Simulation summary

Compound, System, Theory, Total energy per atom referenced to zero strain [meV per atom], "σ_2D (uniaxial, tensile positive) [N/m]"
C, "2D form, +1% uniaxial strain in its plane, at right angles to a shortest lattice vector", LCBOP (force field), 2.519, 3.057